Relaxed structures from a DFT study of interstitial Ar in Al7BN8 (Cm)

They can include metastable forms and reference structures, such as a clean host or a free molecule. Learned potentials proposed many of the starting structures, and made any amorphous part.

A periodic cell (Al42ArB6N48, charge +1, net moment 1 μB), relaxed in HSE06 with forces of up to 0.10 eV/Å left:
97
Lattice="9.7657 0 0.0055 4.8829 -9.1373 0.0027 -0.0177 0 -10.5579" pbc="T T T"
Al 5.013 -6.106 -10.523
Al 9.758 -6.111 -10.547
N 12.904 -6.078 -10.543
Al 4.913 -3.069 -10.541
Al 9.915 -3.055 -10.54
N 8.018 -3.003 -10.471
N 3.173 -0.002 -10.544
Al 7.398 -1.339 -9.92
Al 12.289 -7.572 -9.659
Al 2.473 -4.601 -9.652
Al 2.594 -1.526 -9.708
N 10.516 -1.515 -9.743
N 5.498 -7.656 -9.627
Al 7.382 -7.679 -9.626
N 10.409 -7.602 -9.631
N 5.488 -4.562 -9.595
Al 7.359 -4.558 -9.605
N 10.339 -4.603 -9.615
N 5.553 -1.543 -9.615
N 8.389 -0.356 -8.514
Al 10.171 -1.337 -7.979
Al 4.904 -7.641 -7.865
Al 9.863 -7.635 -7.862
N 7.971 -7.82 -7.78
N 12.769 -7.206 -7.782
Al 4.868 -4.686 -7.845
N 2.974 -4.633 -7.794
Al 9.819 -4.569 -7.829
Al 4.966 -1.567 -7.835
N 3.054 -1.431 -7.804
N 7.852 -4.639 -7.674
Ar 7.789 -2.137 -7.582
N 5.832 -9.073 -6.965
B 7.406 -9.118 -6.952
Al 12.281 -8.799 -7.031
N 5.522 -6.16 -6.97
N 10.559 -6.072 -6.992
B 12.201 -5.988 -7.005
Al 2.462 -3.034 -6.966
N 10.348 -2.963 -7.035
N 5.601 -0.04 -7.014
Al 7.351 -6.287 -6.916
N 5.646 -3.256 -6.896
B 7.11 -3.698 -6.647
N 12.731 -6.084 -5.396
N 3.026 -0.045 -5.383
Al 4.861 -6.138 -5.255
N 7.801 -3.267 -5.311
Al 9.749 -3.099 -5.272
N 8.024 -0.052 -5.344
Al 0.147 -0.033 -5.265
Al 4.914 -0.044 -5.279
N 7.998 -6.176 -5.2
Al 9.876 -6.128 -5.24
N 3.082 -3.077 -5.239
Al 4.937 -3.124 -5.165
N 10.394 -7.678 -4.369
Al 12.27 -7.663 -4.402
Al 2.485 -1.584 -4.35
N 5.498 -1.554 -4.367
Al 7.365 -1.552 -4.392
N 10.358 -1.591 -4.37
Al 7.382 -7.659 -4.32
N 5.501 -7.636 -4.349
N 5.47 -4.665 -4.293
Al 2.475 -4.57 -4.341
N 10.362 -4.58 -4.347
Al 7.347 -4.752 -4.222
N 12.811 -7.73 -2.6
Al 4.968 -7.645 -2.577
Al 9.846 -7.618 -2.585
Al 9.856 -4.607 -2.557
Al 4.974 -1.556 -2.577
Al 9.849 -1.533 -2.582
N 7.935 -1.433 -2.575
N 7.933 -7.504 -2.489
Al 4.947 -4.587 -2.524
N 3.036 -4.445 -2.508
N 3.052 -1.68 -2.517
N 7.938 -4.749 -2.434
B 12.24 -9.071 -1.82
N 5.718 -0.009 -1.772
N 5.725 -6.12 -1.708
B 7.353 -6.121 -1.672
N 10.442 -6.119 -1.703
Al 12.279 -6.108 -1.709
B 2.481 -3.073 -1.728
N 5.575 -3.062 -1.699
Al 7.414 -3.064 -1.691
N 10.607 -3.071 -1.737
N 0.685 -0.02 -1.737
Al 2.52 -0.025 -1.699
N 12.769 -9.03 -0.372
N 7.873 -6.108 -0.077
N 3.038 -3.081 -0.142
Al 9.93 -9.125 0.005
Al 0.017 -0.004 -0.02

A periodic cell (Al42ArB6N48), relaxed in HSE06:
97
Lattice="9.7657 0 0.0055 4.8829 -9.1373 0.0027 -0.0177 0 -10.5579" pbc="T T T"
Al 14.606 -9.131 -10.51
Al 5.023 -6.107 -10.523
Al 9.788 -6.127 -10.537
N 12.912 -6.121 -10.518
Al 4.92 -3.065 -10.535
Al 9.925 -3.056 -10.534
N 8.026 -3.003 -10.467
N 3.195 -0.009 -10.54
Al 7.44 -1.319 -9.889
Al 2.596 -1.526 -9.69
N 10.529 -1.521 -9.741
Al 7.405 -7.676 -9.628
Al 12.363 -7.671 -9.594
N 5.547 -7.628 -9.643
N 10.444 -7.616 -9.624
Al 2.481 -4.628 -9.641
N 5.492 -4.561 -9.596
Al 7.366 -4.562 -9.609
N 10.348 -4.608 -9.612
N 5.575 -1.548 -9.613
N 8.452 -0.229 -8.601
Al 10.057 -1.294 -8.008
Al 4.849 -7.685 -7.909
Al 9.889 -7.63 -7.857
N 7.99 -7.821 -7.779
Al 4.857 -4.701 -7.843
N 2.965 -4.606 -7.785
Al 9.81 -4.554 -7.829
Al 4.974 -1.567 -7.838
N 3.077 -1.423 -7.798
N 12.734 -7.149 -7.722
N 7.847 -4.649 -7.685
Ar 7.741 -2.143 -7.561
Al 12.316 -8.807 -7.074
N 5.841 -9.081 -6.976
B 7.409 -9.124 -6.967
N 5.504 -6.188 -6.983
N 10.539 -6.047 -6.976
B 12.186 -5.965 -6.977
Al 2.439 -3.004 -6.972
N 10.32 -2.936 -7.044
N 5.621 -0.042 -7.015
Al 7.335 -6.295 -6.927
N 5.623 -3.266 -6.898
B 7.111 -3.679 -6.669
N 12.724 -6.061 -5.366
N 8.027 -0.055 -5.359
N 3.03 -0.043 -5.38
Al 4.855 -6.144 -5.264
N 7.798 -3.269 -5.307
Al 9.744 -3.089 -5.273
Al 0.151 -0.032 -5.278
Al 4.918 -0.043 -5.289
N 7.984 -6.174 -5.203
Al 9.861 -6.118 -5.236
N 3.064 -3.071 -5.235
Al 4.921 -3.129 -5.174
N 10.389 -7.673 -4.376
Al 12.268 -7.661 -4.42
N 5.492 -1.559 -4.376
Al 7.363 -1.556 -4.409
N 10.359 -1.583 -4.363
Al 7.378 -7.66 -4.32
N 5.5 -7.64 -4.346
N 5.462 -4.666 -4.295
Al 2.466 -4.561 -4.325
N 10.351 -4.571 -4.339
Al 2.481 -1.577 -4.345
Al 7.339 -4.747 -4.225
Al 4.967 -7.657 -2.57
N 12.81 -7.735 -2.621
Al 9.844 -7.622 -2.591
Al 4.969 -1.561 -2.584
N 7.933 -1.452 -2.603
Al 9.847 -1.527 -2.572
N 7.932 -7.508 -2.488
Al 4.946 -4.591 -2.524
Al 9.855 -4.609 -2.548
N 3.035 -4.454 -2.491
N 3.049 -1.683 -2.511
N 7.937 -4.749 -2.434
B 12.233 -9.09 -1.848
N 5.706 -0.016 -1.794
N 5.728 -6.118 -1.711
B 7.362 -6.12 -1.671
N 10.448 -6.127 -1.704
Al 12.286 -6.135 -1.69
B 2.483 -3.081 -1.714
N 5.575 -3.064 -1.7
Al 7.416 -3.058 -1.686
N 10.608 -3.074 -1.733
N 0.676 -0.021 -1.707
Al 2.512 -0.027 -1.682
N 12.748 -9.058 -0.435
N 7.901 -6.106 -0.084
N 3.043 -3.091 -0.133
Al 9.96 -9.131 0.004

A periodic cell (Al42ArB6N48, charge -1, net moment 1 μB), relaxed in HSE06:
97
Lattice="9.7657 0 0.0055 4.8829 -9.1373 0.0027 -0.0177 0 -10.5579" pbc="T T T"
Al 4.878 -9.126 -10.526
N 8.069 -9.114 -10.529
Al 9.932 -9.112 -10.524
Al 5.052 -6.106 -10.528
Al 9.765 -6.094 -10.529
N 12.952 -6.106 -10.535
Al 4.955 -3.042 -10.532
Al 7.441 -4.688 -9.806
Al 7.446 -1.362 -9.835
Al 2.572 -4.587 -9.686
N 10.504 -4.575 -9.735
Al 2.584 -1.5 -9.681
N 10.516 -1.511 -9.737
N 5.549 -7.631 -9.624
Al 7.444 -7.61 -9.587
N 10.429 -7.587 -9.615
Al 12.332 -7.612 -9.598
N 5.552 -4.545 -9.592
N 5.563 -1.536 -9.594
N 8.298 -5.403 -8.354
N 8.349 -0.559 -8.416
Al 9.943 -4.697 -7.974
Al 9.965 -1.367 -7.982
Al 4.911 -7.669 -7.873
Al 9.807 -7.573 -7.854
Ar 7.708 -2.931 -7.92
N 3.012 -4.628 -7.801
Al 4.91 -4.632 -7.819
N 3.041 -1.46 -7.801
Al 4.935 -1.495 -7.814
N 7.929 -7.934 -7.719
N 12.802 -7.241 -7.736
Al 12.297 -8.908 -7.064
N 10.293 -3.033 -7.071
N 5.794 -9.129 -6.969
N 10.464 -9.128 -6.996
Al 7.392 -6.227 -7.026
N 5.543 -6.138 -6.998
N 10.658 -6.089 -6.967
B 12.24 -6.029 -6.984
Al 2.421 -3.039 -6.984
B 2.487 -0.021 -6.971
N 5.475 -3.08 -6.786
B 6.801 -3.475 -6.249
N 12.763 -6.046 -5.362
N 3.003 -0.048 -5.369
N 12.882 -9.135 -5.312
Al 4.882 -6.099 -5.28
N 8.014 -6.129 -5.269
Al 9.885 -6.096 -5.267
Al 9.719 -3.055 -5.299
Al 0.115 -0.005 -5.281
Al 4.889 0.001 -5.282
N 7.761 -3.056 -5.201
N 2.97 -3.046 -5.211
Al 4.783 -3.037 -5.072
N 5.499 -7.604 -4.368
Al 7.381 -7.627 -4.391
N 10.391 -7.638 -4.369
Al 12.267 -7.619 -4.405
N 10.328 -4.546 -4.359
N 10.32 -1.554 -4.364
Al 7.347 -4.7 -4.302
Al 2.436 -4.557 -4.328
N 5.455 -4.601 -4.316
Al 2.429 -1.539 -4.329
N 5.452 -1.49 -4.319
Al 7.329 -1.428 -4.331
N 12.81 -7.715 -2.592
Al 4.961 -7.631 -2.59
Al 9.843 -7.598 -2.591
N 7.927 -7.515 -2.574
Al 9.844 -4.592 -2.567
Al 9.837 -1.498 -2.571
N 7.929 -4.723 -2.52
Al 4.953 -4.571 -2.533
N 3.041 -4.431 -2.506
N 3.038 -1.657 -2.506
Al 4.952 -1.515 -2.538
N 7.924 -1.371 -2.547
B 12.25 -9.071 -1.788
B 7.372 -6.151 -1.765
N 10.62 -3.043 -1.77
N 5.562 -9.128 -1.716
Al 7.399 -9.126 -1.681
N 10.594 -9.118 -1.748
N 5.714 -6.107 -1.748
N 10.448 -6.103 -1.715
Al 12.286 -6.104 -1.689
B 2.494 -3.042 -1.729
N 5.579 -3.042 -1.71
Al 7.42 -3.041 -1.737
N 12.767 -9.04 -0.341
N 7.885 -6.17 -0.31
N 3.087 -3.043 -0.155
N 8.07 -3.03 -0.007
Al 9.972 -3.042 -0.013

A periodic cell (Al42ArB6N48, charge -2), relaxed in HSE06:
97
Lattice="9.7657 0 0.0055 4.8829 -9.1373 0.0027 -0.0177 0 -10.5579" pbc="T T T"
Al 4.88 -9.122 -10.522
N 8.06 -9.094 -10.509
Al 9.923 -9.105 -10.513
Al 5.055 -6.107 -10.523
Al 9.745 -6.087 -10.509
N 12.952 -6.103 -10.536
Al 4.961 -3.037 -10.527
Al 7.447 -4.677 -9.821
Al 7.45 -1.36 -9.833
Al 2.582 -4.581 -9.683
N 10.518 -4.565 -9.744
Al 2.587 -1.489 -9.669
N 10.515 -1.51 -9.737
N 5.548 -7.631 -9.623
N 10.422 -7.583 -9.606
Al 12.321 -7.604 -9.595
N 5.558 -4.545 -9.594
N 5.568 -1.529 -9.597
Al 7.448 -7.57 -9.532
N 8.342 -5.458 -8.423
N 8.354 -0.55 -8.413
Al 9.955 -4.696 -7.984
Ar 7.722 -2.933 -7.952
Al 9.964 -1.376 -7.979
Al 4.905 -7.685 -7.872
Al 9.757 -7.55 -7.842
N 3.008 -4.632 -7.803
Al 4.919 -4.63 -7.802
N 3.05 -1.464 -7.806
Al 4.948 -1.514 -7.802
N 7.901 -7.899 -7.682
N 12.785 -7.244 -7.743
Al 12.281 -8.904 -7.067
N 10.298 -3.038 -7.069
B 7.36 -9.12 -6.957
N 10.45 -9.119 -6.999
N 5.491 -6.175 -7.003
N 10.656 -6.085 -6.963
B 12.233 -6.033 -6.992
Al 2.43 -3.038 -6.983
N 0.903 -0.004 -6.968
Al 7.344 -5.952 -6.949
N 5.486 -3.094 -6.812
B 6.845 -3.691 -6.299
N 12.757 -6.054 -5.355
N 3.001 -0.058 -5.355
Al 9.769 -9.136 -5.281
N 12.883 -9.135 -5.319
Al 4.875 -6.109 -5.284
Al 9.902 -6.109 -5.254
Al 9.703 -3.068 -5.298
Al 0.115 -0.01 -5.28
N 8.056 -6.169 -5.223
N 7.77 -3.055 -5.212
N 2.993 -3.05 -5.213
Al 4.822 -3.042 -5.107
N 10.407 -7.652 -4.355
N 5.497 -7.612 -4.361
Al 7.381 -7.637 -4.392
Al 12.273 -7.629 -4.402
N 10.347 -4.55 -4.355
N 10.324 -1.56 -4.365
Al 7.33 -1.448 -4.36
Al 7.353 -4.702 -4.348
Al 2.45 -4.554 -4.329
N 5.447 -4.61 -4.317
Al 2.436 -1.551 -4.331
N 5.452 -1.49 -4.323
N 12.81 -7.712 -2.585
Al 4.96 -7.632 -2.587
Al 9.838 -7.599 -2.586
N 7.922 -7.524 -2.567
Al 9.837 -4.596 -2.572
Al 9.833 -1.499 -2.577
N 7.92 -1.363 -2.559
N 7.923 -4.722 -2.536
Al 4.955 -4.57 -2.541
N 3.042 -4.429 -2.498
N 3.038 -1.653 -2.5
Al 4.954 -1.516 -2.544
B 12.248 -9.07 -1.786
B 7.368 -6.149 -1.774
Al 7.419 -3.041 -1.758
N 10.619 -3.042 -1.773
N 5.559 -9.132 -1.714
Al 7.398 -9.121 -1.664
N 10.586 -9.119 -1.741
N 5.704 -6.107 -1.748
N 10.44 -6.102 -1.705
Al 12.278 -6.099 -1.685
B 2.497 -3.04 -1.727
N 5.578 -3.042 -1.71
N 12.767 -9.036 -0.341
N 7.874 -6.16 -0.328
N 3.092 -3.034 -0.154
N 8.073 -3.021 -0.031
Al 9.974 -3.038 -0.019

A periodic cell (Al42ArB6N48, charge +4), relaxed in HSE06 with forces of up to 0.16 eV/Å left:
97
Lattice="9.7657 0 0.0055 4.8829 -9.1373 0.0027 -0.0177 0 -10.5579" pbc="T T T"
Al 4.962 -6.161 -10.551
Al 9.866 -9.135 -10.537
N 3.124 -0.011 -10.547
Al 7.191 -4.595 -10.202
Al 2.576 -4.535 -9.862
Al 7.337 -1.514 -9.904
Al 7.334 -7.694 -9.658
Al 12.213 -7.574 -9.658
N 5.465 -4.566 -9.653
N 10.461 -4.629 -9.669
Al 2.511 -1.516 -9.726
N 10.397 -1.527 -9.689
N 5.45 -7.675 -9.617
N 10.35 -7.604 -9.608
N 5.486 -1.564 -9.626
N 7.929 -1.232 -8.062
Ar 8.172 -4.906 -7.95
N 2.986 -4.353 -8.019
Al 9.795 -7.685 -7.86
Al 4.877 -7.622 -7.873
Al 10.818 -4.66 -7.873
Al 4.857 -4.573 -7.884
Al 4.89 -1.509 -7.869
Al 10.179 -1.518 -7.906
N 7.898 -7.86 -7.804
N 2.969 -1.344 -7.807
N 12.755 -7.452 -7.734
N 7.688 -2.395 -7.65
N 5.684 -9.106 -6.998
N 5.458 -6.09 -7.001
N 10.419 -3.077 -6.994
B 2.474 -0.038 -7.014
N 5.511 -0.048 -6.975
Al 12.195 -9.011 -6.9
N 10.645 -6.243 -6.924
N 5.602 -3.061 -6.878
Al 2.552 -2.918 -6.93
Al 7.145 -6.634 -6.726
B 12.115 -6.511 -6.727
B 7.007 -2.88 -6.464
N 12.698 -6.19 -5.371
N 2.943 -0.033 -5.414
N 7.77 -3.113 -5.255
Al 9.736 -3.089 -5.271
N 7.963 -6.162 -5.218
Al 4.816 -6.13 -5.244
Al 9.835 -6.145 -5.206
N 3.064 -3.081 -5.213
Al 0.099 -0.035 -5.244
Al 4.836 -0.047 -5.247
N 7.981 -0.05 -5.241
Al 4.889 -3.087 -5.106
N 5.484 -7.621 -4.367
N 10.318 -4.588 -4.365
N 10.328 -1.587 -4.369
Al 7.361 -7.669 -4.273
N 10.341 -7.691 -4.337
Al 12.212 -7.72 -4.285
N 5.432 -4.655 -4.327
Al 7.298 -4.707 -4.281
Al 12.19 -4.58 -4.34
Al 2.436 -1.575 -4.344
N 5.465 -1.528 -4.323
Al 7.33 -1.473 -4.269
Al 4.94 -7.654 -2.577
Al 9.823 -7.636 -2.552
Al 9.829 -4.612 -2.569
Al 9.838 -1.532 -2.575
N 12.79 -7.769 -2.511
N 7.909 -7.524 -2.498
N 7.904 -4.753 -2.494
Al 4.922 -4.598 -2.544
N 3.015 -4.466 -2.534
N 3.016 -1.669 -2.543
Al 4.929 -1.544 -2.548
N 7.923 -1.378 -2.502
N 10.586 -3.069 -1.758
B 2.452 -3.04 -1.777
Al 7.405 -3.036 -1.803
B 12.218 -9.11 -1.723
B 7.343 -6.187 -1.749
N 5.712 -6.129 -1.725
N 10.42 -6.123 -1.717
Al 12.251 -6.119 -1.721
N 5.568 -3.075 -1.72
N 0.659 -0.019 -1.73
Al 2.489 -0.037 -1.703
N 5.707 -0.018 -1.722
N 12.743 -9.093 -0.182
N 7.877 -6.187 -0.178
N 3.008 -3.005 -0.249
Al 9.788 -6.114 0
N 12.907 -6.122 0.002
N 8.044 -3.059 -0.04
Al 9.934 -3.093 0.004
Al 4.87 -3.031 -0.03
Al 9.759 -0.018 -0.025

A periodic cell (Al42ArB6N48, charge +4, net moment 2 μB), relaxed in DD-RSH-CAM with forces of up to 0.19 eV/Å left:
97
Lattice="9.7657 0 0.0055 4.8829 -9.1373 0.0027 -0.0177 0 -10.5579" pbc="T T T"
Al 4.949 -6.173 -10.542
Al 9.908 -3.093 -10.545
N 3.119 -0.02 -10.542
Al 4.973 -0.007 -10.531
Al 7.169 -4.609 -10.226
Al 2.56 -4.544 -9.861
Al 7.308 -1.514 -9.886
Al 7.33 -7.703 -9.653
Al 12.209 -7.581 -9.659
N 10.449 -4.636 -9.668
Al 2.504 -1.521 -9.713
N 10.405 -1.533 -9.686
N 5.445 -7.684 -9.613
N 10.349 -7.616 -9.607
N 5.453 -4.577 -9.648
N 5.476 -1.577 -9.609
N 8.114 -1.252 -8.055
Ar 8.151 -4.862 -7.95
N 2.971 -4.352 -8.021
Al 9.804 -7.699 -7.857
Al 4.886 -7.632 -7.866
Al 10.814 -4.659 -7.873
Al 4.83 -4.594 -7.88
Al 4.884 -1.524 -7.854
Al 10.123 -1.496 -7.9
N 7.911 -7.853 -7.802
N 2.982 -1.345 -7.798
N 12.759 -7.472 -7.729
N 7.708 -2.352 -7.607
N 5.719 -9.1 -6.989
N 5.453 -6.1 -6.994
N 10.42 -3.072 -7.002
N 5.527 -0.067 -6.976
B 2.471 -0.042 -7.005
Al 12.204 -9.032 -6.914
N 10.645 -6.25 -6.922
Al 2.538 -2.911 -6.928
N 5.555 -3.097 -6.849
Al 7.139 -6.645 -6.723
B 12.108 -6.53 -6.72
B 6.937 -2.941 -6.475
N 12.692 -6.203 -5.369
N 2.951 -0.038 -5.4
N 7.735 -3.12 -5.283
Al 9.728 -3.093 -5.288
N 7.979 -0.063 -5.25
N 7.953 -6.169 -5.214
Al 9.827 -6.155 -5.203
Al 4.81 -6.14 -5.238
N 3.043 -3.09 -5.205
Al 4.838 -0.06 -5.244
Al 0.102 -0.042 -5.245
Al 4.861 -3.104 -5.087
N 5.478 -7.631 -4.362
N 10.301 -4.593 -4.37
N 10.316 -1.596 -4.369
Al 7.355 -7.676 -4.269
N 10.338 -7.7 -4.335
Al 12.208 -7.735 -4.287
N 5.42 -4.668 -4.313
Al 7.284 -4.713 -4.277
Al 12.173 -4.586 -4.337
Al 2.427 -1.584 -4.341
N 5.454 -1.541 -4.317
Al 7.317 -1.484 -4.277
Al 4.935 -7.666 -2.574
Al 9.819 -7.644 -2.55
Al 9.821 -4.619 -2.569
Al 9.832 -1.538 -2.577
N 12.783 -7.78 -2.509
N 7.904 -7.534 -2.493
N 7.897 -4.749 -2.49
Al 4.915 -4.608 -2.536
N 3.007 -4.479 -2.531
N 3.008 -1.676 -2.538
Al 4.922 -1.556 -2.544
N 7.916 -1.389 -2.507
N 10.573 -3.076 -1.753
B 2.442 -3.046 -1.768
Al 7.393 -3.034 -1.793
B 12.211 -9.122 -1.718
B 7.334 -6.205 -1.743
N 5.703 -6.141 -1.714
N 10.41 -6.13 -1.716
Al 12.238 -6.13 -1.719
N 5.558 -3.084 -1.709
N 0.652 -0.029 -1.729
Al 2.48 -0.047 -1.695
N 5.698 -0.029 -1.712
N 12.743 -9.109 -0.169
N 7.874 -6.197 -0.175
N 3.002 -3.015 -0.241
Al 9.786 -6.123 0.003
N 12.897 -6.13 0.003
N 8.025 -3.061 -0.021
Al 4.859 -3.043 -0.022
Al 9.764 -0.031 -0.022

A periodic cell (Al42ArB6N48, charge +3, net moment 1 μB), relaxed in DD-RSH-CAM:
97
Lattice="9.7657 0 0.0055 4.8829 -9.1373 0.0027 -0.0177 0 -10.5579" pbc="T T T"
Al 4.957 -6.176 -10.541
N 12.883 -6.138 -10.548
Al 9.918 -3.094 -10.545
N 3.126 -0.022 -10.54
Al 4.993 -0.019 -10.529
Al 7.187 -4.593 -10.181
Al 2.568 -4.543 -9.859
Al 7.334 -7.707 -9.655
Al 12.22 -7.607 -9.652
N 10.459 -4.642 -9.667
Al 7.356 -1.566 -9.73
Al 2.512 -1.523 -9.695
N 10.424 -1.541 -9.686
N 5.445 -7.694 -9.616
N 10.356 -7.618 -9.607
N 5.456 -4.581 -9.647
N 5.472 -1.573 -9.614
N 2.976 -4.346 -8.022
N 8.138 -1.195 -8.005
Al 9.819 -7.706 -7.853
Al 4.885 -7.645 -7.864
Ar 8.178 -4.868 -7.923
Al 10.828 -4.658 -7.871
Al 4.835 -4.586 -7.872
Al 4.901 -1.531 -7.851
Al 10.027 -1.5 -7.909
N 7.919 -7.853 -7.805
N 7.499 -2.39 -7.807
N 3.005 -1.337 -7.795
N 12.762 -7.467 -7.713
N 5.729 -9.114 -6.993
N 5.457 -6.11 -6.995
N 10.421 -3.071 -7.013
B 2.468 -0.051 -7.01
N 5.544 -0.066 -6.97
Al 12.242 -9.066 -6.908
N 10.65 -6.249 -6.919
Al 2.534 -2.893 -6.939
N 5.505 -3.105 -6.837
Al 7.143 -6.656 -6.724
B 12.116 -6.532 -6.716
B 6.933 -2.886 -6.563
N 12.696 -6.198 -5.359
N 2.957 -0.033 -5.393
N 7.736 -3.089 -5.34
Al 9.716 -3.084 -5.309
N 7.951 -6.164 -5.218
Al 9.828 -6.152 -5.205
Al 4.815 -6.138 -5.237
N 3.032 -3.084 -5.206
Al 4.848 -0.055 -5.249
Al 0.101 -0.042 -5.248
N 7.983 -0.042 -5.22
Al 4.855 -3.1 -5.092
N 5.48 -7.631 -4.359
N 10.292 -4.585 -4.372
N 10.315 -1.597 -4.37
Al 7.356 -7.669 -4.268
N 10.333 -7.693 -4.327
Al 12.205 -7.732 -4.274
N 5.421 -4.662 -4.313
Al 7.287 -4.682 -4.309
Al 12.167 -4.579 -4.34
Al 2.424 -1.579 -4.34
N 5.451 -1.539 -4.315
Al 7.318 -1.484 -4.29
Al 4.933 -7.67 -2.571
Al 9.811 -4.614 -2.571
Al 9.826 -1.542 -2.577
N 12.786 -7.777 -2.498
Al 9.819 -7.645 -2.543
N 7.902 -7.53 -2.492
N 7.889 -4.742 -2.51
Al 4.917 -4.608 -2.536
N 3.005 -4.481 -2.533
N 3.01 -1.671 -2.538
Al 4.925 -1.555 -2.544
N 7.913 -1.391 -2.517
N 10.579 -3.079 -1.755
B 2.443 -3.044 -1.766
Al 7.393 -3.025 -1.782
B 7.329 -6.192 -1.748
N 5.702 -6.143 -1.717
N 10.409 -6.124 -1.716
Al 12.241 -6.131 -1.712
N 5.557 -3.084 -1.714
N 0.65 -0.033 -1.724
Al 2.48 -0.046 -1.688
N 5.696 -0.03 -1.717
B 7.326 -0.003 -1.698
N 7.871 -6.183 -0.172
N 3.01 -3.018 -0.244
N 7.844 -0.012 -0.162
Al 9.788 -6.125 0.006
N 8.043 -3.068 -0.039
Al 4.872 -3.035 -0.02
Al 9.747 -0.053 -0.014

A periodic cell (Al42ArB6N48, charge +2), relaxed in DD-RSH-CAM with forces of up to 0.15 eV/Å left:
97
Lattice="9.7657 0 0.0055 4.8829 -9.1373 0.0027 -0.0177 0 -10.5579" pbc="T T T"
Al 4.951 -6.184 -10.537
Al 9.769 -6.124 -10.549
Al 9.92 -3.084 -10.531
N 3.119 -0.008 -10.549
Al 4.982 -0.01 -10.547
Al 7.185 -4.597 -10.161
Al 2.565 -4.549 -9.859
Al 7.326 -7.706 -9.654
N 10.453 -4.642 -9.665
N 5.431 -1.562 -9.679
Al 7.326 -1.557 -9.659
Al 2.561 -1.519 -9.672
N 10.472 -1.545 -9.689
N 5.436 -7.702 -9.615
N 10.36 -7.616 -9.618
Al 12.225 -7.621 -9.645
N 5.449 -4.588 -9.647
N 2.97 -4.359 -8.03
N 8.242 -1.139 -8.049
Al 4.877 -7.682 -7.856
Al 9.817 -7.698 -7.863
Ar 8.148 -4.749 -7.899
Al 10.836 -4.651 -7.866
Al 4.822 -4.614 -7.861
Al 10.033 -1.518 -7.911
N 7.926 -7.834 -7.821
Al 5.099 -1.585 -7.842
N 3.07 -1.332 -7.791
N 12.757 -7.458 -7.71
N 7.196 -2.105 -7.713
N 5.766 -9.129 -6.995
N 5.451 -6.143 -6.997
N 10.449 -3.075 -7.003
Al 2.576 -2.883 -6.95
B 2.495 -0.064 -7.024
N 5.537 -0.02 -6.969
Al 12.246 -9.119 -6.948
N 10.642 -6.239 -6.922
N 5.457 -3.204 -6.808
Al 7.144 -6.652 -6.737
B 12.111 -6.538 -6.722
B 6.909 -2.844 -6.571
N 12.693 -6.2 -5.359
N 2.968 -0.034 -5.38
N 7.746 -3.09 -5.334
Al 9.713 -3.083 -5.314
Al 0.108 -0.051 -5.263
Al 4.854 -0.057 -5.262
N 7.948 -6.165 -5.224
Al 9.826 -6.155 -5.212
Al 4.816 -6.148 -5.239
N 3.024 -3.091 -5.197
N 7.989 -0.052 -5.239
Al 4.847 -3.121 -5.088
N 5.48 -7.642 -4.358
N 10.286 -4.59 -4.37
N 10.319 -1.598 -4.367
Al 7.357 -7.672 -4.274
N 10.336 -7.692 -4.329
Al 12.208 -7.744 -4.292
N 5.423 -4.681 -4.302
Al 7.292 -4.672 -4.316
Al 12.16 -4.586 -4.342
Al 2.428 -1.581 -4.342
N 5.456 -1.548 -4.326
Al 7.328 -1.499 -4.306
Al 4.93 -7.677 -2.572
Al 9.818 -7.645 -2.552
Al 9.808 -4.615 -2.57
Al 4.929 -1.558 -2.553
Al 9.823 -1.545 -2.579
N 12.786 -7.779 -2.508
N 7.9 -7.528 -2.495
N 7.887 -4.741 -2.5
Al 4.917 -4.619 -2.535
N 3.002 -4.487 -2.533
N 3.011 -1.675 -2.537
N 7.91 -1.397 -2.518
N 10.571 -3.082 -1.752
B 2.443 -3.048 -1.759
Al 7.392 -3.019 -1.757
N 5.698 -6.15 -1.713
B 7.326 -6.186 -1.748
N 10.405 -6.126 -1.716
Al 12.239 -6.14 -1.716
N 5.556 -3.093 -1.725
N 0.645 -0.038 -1.723
Al 2.475 -0.049 -1.689
N 5.693 -0.028 -1.733
B 7.326 -0.012 -1.696
N 7.868 -6.181 -0.167
N 3.011 -3.029 -0.249
N 7.838 -0.022 -0.169
N 12.895 -6.145 0.006
N 8.033 -3.061 0.004
Al 4.869 -3.04 -0.032
Al 9.744 -0.075 -0.004
